Calculated properties

With AM05, we obtain for orthorhombic HgSeSn2Te2 in Imm2, #44 a computed band gap of 0.00 eV.

With DFT (PBEsol), we obtain for orthorhombic Li2Se3Si in Cmc2_1, #36 a computed band gap of 2.24 eV.